At the HSE06 + spin-orbit coupling level, In0.3125Al0.6875P/AlAs on GaAs(110) shows a barrier height for electrons going from In0.3125Al0.6875P to AlAs of 0.064 eV, a barrier height for holes going from In0.3125Al0.6875P to AlAs of -0.267 eV, a computed energy gap of In0.3125Al0.6875P of 2.172 eV and a computed energy gap of AlAs of 1.969 eV.

At the r²SCAN+rVV10 with HSE06 band edges level, the rhombohedral MgCN2(01-12)/tetragonal FeF2(110) interface shows a barrier height for holes going from MgCN2 to FeF2 of -0.94 eV and a barrier height for electrons going from FeF2 to MgCN2 of 0.38 eV.

According to r2SCAN meta-GGA, Mg in place of Al or Ga at the interface of Al0.5Ga0.5As on GaAs(001) (1.56×10¹⁴ per cm²) has a relative energy (Al site in bulk-like Al0.5Ga0.5As vs. main interface site) of 0.09 eV and a relative energy (Ga site in bulk-like Al0.5Ga0.5As vs. main interface site) of 0.03 eV.

According to r²SCAN+rVV10, rutile-type IrO2(101) on monoclinic ZrO2(110) (remark: this method failed a lab check: work of separation) has a work of separation of 1.61 J/m².

According to r²SCAN+rVV10, orthorhombic ScGe(111) on D019 Ti3Al(20-21) has a work of separation of 3.15 J/m², a shortest nearest-neighbor distance across the interface of 2.72 Å and a Φ(ScGe) − Φ(Ti3Al) of -0.09 eV.

At the r²SCAN+rVV10 with HSE06 band edges level, the trigonal Ge2Sb2Te5(0001)/orthorhombic Ag2O3(110) interface shows a barrier height for holes going from Ge2Sb2Te5 to Ag2O3 of 1.46 eV and a barrier height for electrons going from Ag2O3 to Ge2Sb2Te5 of 0.09 eV.

According to r2SCAN meta-GGA, Sb in place of Si at the interface of C54-TiSi2(111) on Si(001) (1.12×10¹⁴ per cm²) (remark: an idealized interface; this method failed its lab check) has a ΔE vs. main interface site (Si site, Si interior) of 1.00 eV, a relative energy (Si site in the 7th atomic layer of Si vs. main interface site) of 0.88 eV, an energy change on moving the impurity from the main interface site to a substitutional site in the third atomic layer of Si of 0.42 eV, a substitutional impurity energy in the second atomic plane of silicon, referenced to the principal interface site of 0.20 eV, an E(Si site, 1st atomic layer of Si) − E(main interface site) of 0.00 eV and an energy difference between X_Si in bulk TiSi2 (C54) and the impurity at the main interface site (bulk minus interface) of 1.08 eV.

According to r²SCAN with HSE06 band edges, VSb2 on GaAs(001) (remark: this method failed its lab check) has an n-type SBH of 0.84 eV and a p-type SBH of 0.38 eV.

According to r2SCAN meta-GGA, the a-HfO2–crystalline Ag3Ni interface (remark: a learned potential made the glass) has a separated-electrode WF of 4.577 eV and a work of adhesion Wad for rigid separation of 0.747 J/m².

According to r2SCAN meta-GGA, S in place of Ge at the interface of GaAs on Ge(001) (0.78×10¹⁴ per cm²) has a segregation energy from bulk Ge of -0.73 eV and a band offset shift (GaAs − Ge) of 0.20 eV.

According to r²SCAN+rVV10 with HSE06 band edges, Pm-3n V3Sn(111) on Fm-3m CaF2(111) (remark: this method failed a lab check: a barrier's change between two metals on one substrate) has an n-type SBH of 2.42 eV and a p-type SBH of 7.08 eV.

According to r²SCAN+rVV10, tetragonal MnIr(110) on cubic CoGa(111) has a work of separation of 4.49 J/m², a shortest nearest-neighbor distance across the interface of 2.32 Å and a Φ(MnIr) − Φ(CoGa) of 0.37 eV.

According to r²SCAN with HSE06 band edges, LuB2 on Si(110) (remark: this method failed its lab check) has an n-type SBH of 0.50 eV and a p-type SBH of 0.62 eV.

At the r²SCAN with HSE06 band edges level, the a-ZrO2–Lu3Ti interface (remark: a learned potential made the glass; doubtful) shows a p-type SBH of 4.315 eV.

At the r²SCAN+rVV10 level, Na(110) on TaN(11−20) (ε-TaN structure) shows a work of separation of 1.17 J/m², a work of adhesion Wad (at most 2γ_metal) of 0.53 J/m², a wetting angle θ of 0 ° and a separation between the metal and substrate slabs of 2.23 Å.

According to HSE06 + spin-orbit coupling, the junction between Si0.875Sn0.125 and Si on Si(001) has a barrier height for electrons going from Si0.875Sn0.125 to Si of 0.033 eV, a barrier height for holes going from Si0.875Sn0.125 to Si of 0.490 eV, a computed energy gap of Si0.875Sn0.125 of 0.600 eV and a computed energy gap of Si of 1.123 eV.

At the HSE06 + spin-orbit coupling level, the junction between Si and Ge0.9375Sn0.0625 on Si0.5Ge0.5(110) shows a barrier height for electrons going from Si to Ge0.9375Sn0.0625 of 0.241 eV, a barrier height for holes going from Si to Ge0.9375Sn0.0625 of -0.953 eV, a computed energy gap of Si of 0.975 eV and a computed energy gap of Ge0.9375Sn0.0625 of 0.263 eV.

At the r²SCAN+rVV10 with HSE06 band edges level, cubic CaSe(100) contacted by orthorhombic Ti9Se2(010) (remark: this method failed a lab check: a barrier's change between two metals on one substrate) shows an n-type SBH of 0.55 eV and a p-type SBH of 2.29 eV.

At the r²SCAN+rVV10 level, F-43m GaAs(100) on F-43m GaP(100), fit 2 (remark: this method missed its lab check) shows a barrier height for electrons going from GaP to GaAs of -0.40 eV.

At the r²SCAN+rVV10 level, Ir(111) on SrF2(111) (fluorite structure) (remark: this method failed a lab check: a work of adhesion's change between two substrates) shows a work of separation of 0.54 J/m², a work of adhesion Wad (at most 2γ_metal) of 0.54 J/m² and a wetting angle θ of 144 °.

According to r²SCAN+rVV10, ReO3-type ScF3(100) on cubic SrTiO3(100) has a work of separation of 1.60 J/m², a shortest nearest-neighbor distance across the interface of 2.22 Å and an interfacial dipole of 2.93 eV.

At the r²SCAN+rVV10 level, tetragonal Nb5Te4(110) on rhombohedral NaHoS2(10-14) (remark: this method failed a lab check: work of separation) shows a work of separation of 0.37 J/m².

According to r²SCAN+rVV10, trigonal BaZnO2(01-12) on orthorhombic BaMgF4(010) has a work of separation of 0.88 J/m², a shortest nearest-neighbor distance across the interface of 2.44 Å and an interfacial dipole of -0.35 eV.

At the r2SCAN meta-GGA level, crystalline NbW on amorphous Al2O3 with 2 O/nm² between them (remark: a learned potential made the glass) shows a separated-electrode WF of 4.734 eV and a work of adhesion Wad for rigid separation of 2.192 J/m².

At the r²SCAN+rVV10 level, P6/mmm ThNi2(10-10) on Pnma SrRuO3(010) shows a work of separation of 5.88 J/m², a shortest nearest-neighbor distance across the interface of 2.21 Å and a Φ(ThNi2) − Φ(SrRuO3) of -1.68 eV.

According to r²SCAN+rVV10, CuZn(110)/Hf-terminated SrHfO3(010) has a separation between the metal and substrate slabs of 2.26 Å.

According to r²SCAN+rVV10, tetragonal InGaSb2(100) [zincblende (110)] on hexagonal WSe2(0001) has a work of separation of 0.24 J/m², a shortest nearest-neighbor distance across the interface of 3.43 Å and an interfacial dipole of -0.01 eV.

According to r²SCAN+rVV10, Cr(110)/HfSiO4(101) (remark: this method failed a lab check: a work of adhesion's change between two substrates) has a work of separation of 1.52 J/m², a work of adhesion Wad (at most 2γ_metal) of 1.52 J/m² and a wetting angle θ of 121 °.

At the r²SCAN with HSE06 band edges level, GdSi on a 3C-SiC(001) substrate (remark: this method failed its lab check; 4f levels left out) shows an n-type SBH of 0.50 eV and a p-type SBH of 1.73 eV.

At the r2SCAN meta-GGA level, the a-Al2O3–Al3Ta interface (remark: a learned potential made the glass; this method failed a lab check: effective work function on HfO₂) shows an effective gate work function φm,eff of 3.681 eV.

At the r²SCAN with HSE06 band edges level, Tm on a SiGe(110) substrate (remark: 4f levels left out) shows an n-type SBH of 0.49 eV and a p-type SBH of 0.55 eV.

At the r²SCAN with hybrid band edges level, the a-MgO–InP interface (remark: a learned potential made the glass; this method failed its lab check) shows a barrier height for electrons going from InP to MgO of 2.18 eV and a barrier height for holes going from InP to MgO of 2.151 eV.